- hydroxylated monoclinic-phase HfO₂(-111) at 2.3 terminal plus 2.3 bridging OH per nm², reaction O-H* + GeF4 → O-GeF3* + HF (first ligand exchange), periodic cell with a 1.31 nm² cross section: rev-vdW-DF2//r2SCAN+rVV10 (remark: not checked against measurements) ΔE from infinitely separated reactants to infinitely separated products -1.52 eV, energy of reaction with all products still adsorbed, relative to the isolated reactants -2.19 eV, desorption energy of the gas-phase product 0.67 eV
- a-In-Zn-O (cation ratio In:Zn = 1:1), O atom (bonded to 3 In and 1 Zn; to 2 In and 2 Zn without the defect; 2.01 Å from the defect) at an O vacancy with one H 4.1 Å away (charge -1; as H on metal; the missing O was bonded to 2 In and 2 Zn; the metals nearest to the vacant site are Zn at 1.6 Å, In at 1.8 Å, In at 2.5 Å, In at 3.1 Å and Zn at 3.3 Å): r²SCAN (remark: not checked against measurements; a learned potential made the glass; metals trap two of the electrons, and in HSE06 such forms are almost never as stable as charge +1; without the cell's charged background, about 0.2 eV higher per unit of positive charge; with the core hole its sign may differ) O 1s binding energy shift in the initial-state approximation, relative to the O mean in the pristine film 0.07 eV, initial-state contribution to the O 1s binding energy shift, referenced to the same atom with no defect present -0.19 eV
- MoS₂, struck Mo lattice atom, 2H, 6-fold S-coordinated PKA, 150 atoms, T = 0 K, r2SCAN+rVV10 lattice constants, PKA direction [-1 0.52 0.48 0.11] at 36° to a bond, impact parameter 0.9 Å on the Mo atom 3.0 Å ahead: r2SCAN molecular dynamics peak kinetic energy of the most energetic secondary recoil for a primary recoil of 6.91 eV 1.3 eV, peak kinetic energy of the most energetic secondary recoil for a primary recoil of 11.9 eV 2.5 eV, peak kinetic energy of the most energetic secondary recoil for a primary recoil of 17.2 eV 3.6 eV, peak kinetic energy of the most energetic secondary recoil for a primary recoil of 20.6 eV 4.4 eV, peak kinetic energy of the most energetic secondary recoil for a primary recoil of 24.8 eV 5.3 eV, peak kinetic energy of the most energetic secondary recoil for a primary recoil of 29.7 eV 6.9 eV
- a-In-Ga-O (cation ratio In:Ga = 1:2), Ga atom (bonded to 4 O at 1.80 to 1.90 Å) (the 4th highest in coupling of 5 such), quenched sample no. 6, free of defects: r2SCAN with semicore states (remark: such values missed their lab check; a learned potential made the glass) C_Q(⁷¹Ga) -17.5 MHz
- germanium (100)-(2×1) whose dimers each carry one SH and one hydrogen, with all SH on one side of the row, recoil ejection of GeH from the surface, one run with GeH recoiling as a unit at an initial 7.901 eV along the outward normal, bound to the surface by 3 Ge–Ge bonds, its Ge starting 2.34 Å below the uppermost atom, 1.28 nm² supercell at 0 K: r2SCAN molecular dynamics ΔE_pot(t = 13.06 fs) 1.04 eV, ΔE_pot(t = 23.64 fs) 2.51 eV, ΔE_pot(t = 39.04 fs) 4.15 eV, ΔE_pot(t = 56.64 fs) 4.80 eV, ΔE_pot(t = 77.33 fs) 4.84 eV, ΔE_pot(t = 99.96 fs) 5.08 eV
- amorphous SiO2 with 4.1 OH per nm², band of the O-H stretch of OH bonded to Hf and Si (one mode per cell) at the reacting site before the step O-H* + O-Hf(OMe)3* → (O)2Hf(OMe)2* + MeOH (earlier: Hf(OMe)4 monomer binds at O-H and loses OMe as MeOH), 1.5 nm² cell: rev-vdW-DF2 (remark: not checked against measurements; one small patch, and a learned potential made the glass) IR intensity per cell with the field normal to the surface 4.7 km/mol
- regular O atom near the interface of nitrided SiO2 on the polar faces of 4H-SiC, 0.6 Å into the amorphous SiO2 from interface 2, the C face, (000-1), of 4H-SiC against nitrided SiO2, total charge +1, reaction: H in a bond of the channel → H on the interface's O: HSE06 (remark: one path at one site in one model; not checked against measurements) Ea (forward) 1.34 eV, reverse energy barrier 2.33 eV, reaction energy ΔEr (EFS − EIS) -0.99 eV
- 4H-SiC, Ge_Si-B_C complex, 4H, charge state +1, total spin 1, Si on a hexagonal and C on a quasi-cubic site, close to C1 symmetry: r2SCAN on HSE06 geometries (remark: such values missed their lab check; the ground state is unsure; not corrected for spin contamination; values under 150 MHz may be the supercell's) electron spin dipole-dipole part of the fine-structure parameter D 2356 MHz, unsigned ZFS E value (electron spin dipolar term only) 20 MHz
- gaseous IrO2(OH)2, name: dihydroxodioxoiridium: binary-encounter-Bethe (BEB) theory on G0W0 levels//ωB97X-D3(BJ) (remark: not checked against measurements) ionization rate constant Kiz for Maxwellian electrons at Te = 2 eV 1.6e-16 m³/s, ionization rate constant Kiz for Maxwellian electrons at Te = 3 eV 1.6e-15 m³/s, ionization rate constant Kiz for Maxwellian electrons at Te = 5 eV 1.2e-14 m³/s, ionization rate constant Kiz for Maxwellian electrons at Te = 10 eV 7e-14 m³/s
- HNMe2 adsorbed on bare monoclinic WO3(001), molecular adsorption, coverage 0.92 nm⁻²: r2SCAN+rVV10 E_ads (negative for stable adsorption) -1.66 eV
- reaction NiCp(NO)* → Ni(cyclo[CCHCHCHCH])(NO)* + H* on Ni/Si-terminated NiSi(111) precovered with 2.6 N(CH3)2 per nm², simulation cell of 1.16 nm² in the surface plane: harmonic transition-state theory on rev-vdW-DF2 (remark: this method missed its lab check on clean surfaces' barriers; the layer rearranges into a higher form than its reference, and a lower one may exist; an adsorbed state may be short-lived; a lower path may have been missed; may be too fast, as any rise to the separated fragments isn't counted) log10(kf/s⁻¹) at 200 °C -1.8, log10(kf/s⁻¹) at 300 °C 0.8, log10(kf/s⁻¹) at 400 °C 2.8
- amorphous 5:1:6 indium-gallium-zinc oxide, In atom (with a share of the trapped electrons; neighbours O at 2.09, 2.25 and 2.32 Å; H at 2.21 Å; nearest metal In at 2.88 Å; 1.92 Å from the defect) at an O vacancy with one H 2.5 Å away (charge -1; as H on metal; the missing O was bonded to 3 In; the metals nearest to the vacant site are In at 1.9 Å, In at 2.2 Å, In at 2.4 Å, In at 2.5 Å and Ga at 3.6 Å): LAK on r2SCAN geometries (remark: such values missed their lab check, which had only other elements; a learned potential made the glass; it may ionize in a larger cell; metals trap two of the electrons, and in HSE06 such forms are almost never as stable as charge +1; includes a lasting rearrangement of the glass) ¹¹⁵In quadrupolar coupling constant C_Q -382 MHz, electric-field-gradient (EFG) asymmetry η 0.50
- wurtzite ZnO (P63mc), Cu on Zn's site next to a vacancy of Zn, net spin 4 μB at charge +1 and 3 μB at charge 0: HISS (remark: the spin is unsure; this method missed its lab check) E(+/0) - E_VBM 0.88 eV, donor ionization energy (+/0) 2.58 eV
- gaseous MoF3Cl3, name: trichlorotrifluoromolybdenum: G0W0@ωB97X-D3(BJ)//ωB97X-D3(BJ) (remark: not checked against measurements) IE of occupied level 1, numbered from the top with degenerate levels merged 11.8 eV, IE of occupied level 2, numbered from the top with degenerate levels merged 12.4 eV, IE of occupied level 3, numbered from the top with degenerate levels merged 12.5 eV, IE of occupied level 4, numbered from the top with degenerate levels merged 12.8 eV, IE of occupied level 5, numbered from the top with degenerate levels merged 12.8 eV, IE of occupied level 6, numbered from the top with degenerate levels merged 13.9 eV
- monoclinic ZrO₂, Y_Zr, charge +1, spin 1, about C1 symmetry, nucleus: O with 3 Zr at 2.07 to 2.14 Å, 5.01 Å from the atom with the most spin: r2SCAN on HSE06 geometries (remark: a lower, rearranged state exists) eQV_zz/h at the ¹⁷O nucleus 1.05 MHz, atomic spin population (Voronoi partitioning) 0.039 electrons
- GaN(0001) with 0.75 ML NH₂ and 0.25 ML NH₃ on the top-layer Ga atoms, band of the Ga-N stretch of NH2 bonded to Ga (mixed with the torsion of NH2 bonded to Ga; 11 modes per cell), lateral cell size 1.0 nm²: r2SCAN+rVV10 (remark: not checked against measurements; the slab has an unscreened polarization field) IR intensity per cell with the field normal to the surface 98 km/mol
- cassiterite (SnO₂), Hg_Sn, charge -1, spin 1/2, about C2h symmetry, nucleus: Sn with 6 O at 2.05 to 2.07 Å, 6.73 Å from the atom with the most spin, mean of 2 alike: r2SCAN on HSE06 geometries (remark: the isotropic part lacks core polarization) a_iso(¹¹⁹Sn) -33.4 MHz, anisotropic ¹¹⁹Sn hyperfine coupling constant b (A∥ = a + 2b) -2.92 MHz
- CuAl₂ (I4/mcm), vacancy-mediated Re diffusion, Al sublattice, paired with V_Al, rich limits at the elemental references or the onset of spontaneous vacancy formation, other compounds not considered: r²SCAN (remark: this method missed its lab check; diffusion in real samples may be far faster) Q with thermal equilibrium vacancies (Cu-rich limit) 2.27 eV, Q with thermal equilibrium vacancies (Al-rich limit) 2.51 eV
- corundum (Al₂O₃), Y_Al-F_O complex, in the q = -1 charge state: r²SCAN Bader partial charge q on one aluminum atom lying 2.2 Å from the defect center 2.50 e, Bader partial charge q on one aluminum atom lying 2.3 Å from the defect center 2.39 e, Bader partial charge q on one oxygen atom lying 2.3 Å from the defect center -1.62 e, Bader partial charge q on one oxygen atom lying 2.5 Å from the defect center -1.63 e, Bader partial charge q on one aluminum atom lying 2.5 Å from the defect center 1.48 e, Bader partial charge q on one oxygen atom lying 2.6 Å from the defect center -1.62 e
- zinc-blende ZnS (F-43m), Br on S's site: r2SCAN with HSE06 band edges (remark: this method missed its lab check) upper limit of the stable charge-state range 1 e, lowest stable charge state 0.00 e
- gas-phase protolysis Sc(Me-amd)3 + HCl → Sc(Me-amd)2Cl + HMe-amd, HMe-amd: N,N'-dimethylacetamidine, Me-amd: N,N'-dimethylacetamidinate: ωB97M-V//ωB97X-D3(BJ) (remark: this method missed its lab check on transition metals' reaction enthalpies) enthalpy of reaction at 298 K -44.4 kJ mol⁻¹, free enthalpy of reaction ΔrG at 100 °C and 1 bar -65.7 kJ mol⁻¹, free enthalpy of reaction ΔrG at 200 °C and 1 bar -72.0 kJ mol⁻¹, free enthalpy of reaction ΔrG at 300 °C and 1 bar -78.4 kJ mol⁻¹, free enthalpy of reaction ΔrG at 400 °C and 1 bar -84.7 kJ mol⁻¹
- gaseous SePhCl, name: chloro(phenyl)selenium: binary-encounter-Bethe (BEB) theory on Hartree-Fock orbitals with an ωB97M-V threshold (remark: not checked against measurements) total electron-impact ionization cross section Q_ion(70 eV) 19.4 Å², total electron-impact ionization cross section Q_ion(100 eV) 18.6 Å², total electron-impact ionization cross section Q_ion(200 eV) 14.5 Å², total electron-impact ionization cross section Q_ion(500 eV) 8.35 Å², total electron-impact ionization cross section Q_ion(1000 eV) 5.03 Å²
- Ta_2 on clean rutile TiO₂(110), lowest-energy isomer identified, without surface reaction: PBEsol (remark: the same calculation in r2SCAN+rVV10 missed its lab check; rests on an intact structure that is metastable against reacting with the surface; depends on the slab's thickness) E_form per atom (vs. bulk metal) 1.85 eV, per-atom atomisation energy of the adsorbed cluster into gas-phase atoms, leaving the clean slab 7.08 eV
- amorphous phase of Ni₇₂Al₁₈C₁₀, quenched from the melt, FM start, no thermal vibrations: LDA + Kubo-Greenwood on PBEsol geometries (remark: the same calculation in PBEsol missed its lab check on glasses; some light atoms bonded to each other; a learned potential made the glass) spin-resolved residual resistivity, spin parallel to the initial moments 190 μΩ cm, spin-down residual resistivity, down being antiparallel to the initial moments 190 μΩ cm